Crystal & Symmetry & Functional & Volume per atom [Å^3/atom] \\
\hline
Pt$_4$Cd$_3$Al & P4/mmm, No. 123 & r²SCAN & 16.3 \\
LiMgPtAl & F-43m & r²SCAN & 14.9 \\